First-principles data

1. rhombohedral Al2Sc5N7 [R-3m], +0.5% (0001) biaxial strain: HISS calculated band gap 1.9 eV